2H-MoSe2 [P63/mmc] (under +3.6% of biaxial strain in the (0001) plane) was studied in HSE, where its theoretical widest gap near the Fermi level equals 1.160 eV and its theoretical gap between filled and empty levels equals 1.160 eV. In the lab, unstrained MoSe2 (2H, P63/mmc) shows a band gap of 1.1 eV (bulk, indirect).
chalcopyrite silver thiogallate(110) (10.2-Å-thick slab) was studied in PBE0@PBE, where its ionization energy equals 7.18 eV.
Within GGA-PBEsol, SrMg2FeH8(10-10) [P-3m1, trigonal] (11.7-Å-thick slab) (remark: doubtful) is found to have a surface energy of 0.64 J/m2.
Within r²SCAN, NaLaZrTiO6 [P2/m] is found to have a formation energy of -3.35 eV/atom.
Within GGA-PBEsol, Ag [R-3m] is found to have a lattice constant a of 2.850 Å, a lattice constant c of 21.29 Å, a density of 10.76 g/cm³, a mean distance to the nearest neighbour of 2.850 Å and a shortest distance between two atoms of 2.850 Å. Measurements on Ag (cubic, Fm-3m) find a density of 10.49 g/cm³.
TaAl(110) [P4/mmm, tetragonal] (6.0-Å-thick slab) was studied in GGA-PBEsol, where its density of states within about 0.2 eV of the Fermi level equals 0.696 states/eV per atom.
A sheet of NbWS2Se2 [Cm, monoclinic] (2 ML) was studied in PBE+D3(BJ), where its density of states within about 0.2 eV of the Fermi level equals 0.614 states/eV per atom.
Hf2TiC3 [P-3m1, trigonal] was studied in GGA-PBEsol, where its elastic constant C33 equals 476.9 GPa, its elastic constant C44 equals 197.7 GPa, its Poisson's ratio (Hill average) equals 0.208, its longitudinal speed of sound in a polycrystal equals 6.891 km/s, its transverse speed of sound in a polycrystal equals 4.183 km/s and its elastic Debye temperature equals 608.9 K.
Within GGA-PBEsol, tetragonal tin monophosphide(110) (10.8-Å-thick slab) is found to have a theoretical band gap of 0.00 eV.
A sheet of TaSnTe4 [P2/m] (1 layer) was studied in PBE+D3(BJ), where its mean distance to the nearest neighbour equals 2.822 Å, its height between the outermost atoms equals 3.523 Å, its lattice constant a equals 3.758 Å and its lattice constant b equals 7.312 Å.
Within vdW-DF-cx, GaBN2(11-20) [P3m1, trigonal] (7.2-Å-thick slab) is found to have an ionization energy of 5.23 eV.
Li2FeNiO4 [I-4m2] was studied in PET-OMat-S (machine-learned potential), where its elastic constant C44 equals 87.11 GPa, its Poisson's ratio (Hill average) equals 0.247, its longitudinal speed of sound in a polycrystal equals 6.885 km/s, its transverse speed of sound in a polycrystal equals 3.989 km/s and its elastic Debye temperature equals 635.6 K.